Computed values

[MACE-MPA-0 (machine-learned potential)] Zr5HfN6 (space group C2/m, no. 12): lowest optical phonon at the zone centre (negative if imaginary) = 94.76 cm⁻¹
[WC] CuAu3 (space group Pm-3m): lowest optical phonon at the zone centre (negative if imaginary) = 95.29 cm⁻¹